formula & symmetry & system & method & result \\
\hline
rhombohedral titanium iridium carbide Ti6Ir2C5 & #166 & - & r²SCAN & B0 256 GPa \\
hexagonal Co3Ni3GeP2 (20-21) & #189 & ISPIN = 1 & LDA & work function 5.15 eV \\
Rb2NaLiSrCa3I12 & C2 & - & r2SCAN+rVV10 & density ρ 3.70 g/cm³; cohesive energy (E_coh) 3.25 eV per atom \\
KNaBiS2 & P-1 & - & r2SCAN+rVV10 & rigidity modulus 11 GPa; Young's modulus 27 GPa \\
CsPb26Se26Br & Fm-3m & - & HSEsol & calculated Eg 0.84 eV \\
orthorhombic lead palladium tin oxide Pb2PdSn3O12 & #65 & - & r2SCAN+rVV10 & B0 191 GPa \\
AgCuAl2S4 & I-42m & - & an optimally tuned hybrid (PBE-based) & optimally tuned short-range exact-exchange fraction 31.3 %; spatial spread of the Wannier orbital on which the hybrid functional is tuned 2.08 Å² \\
orthorhombic lithium strontium orthosilicate & #40 & - & an estimate of Ce³⁺'s light (r2SCAN+U ΔSCF and a learned potential's force constants, scaled to measurement) & est. Ce(III) 5d-to-4f transition energy in emission 3.12 eV \\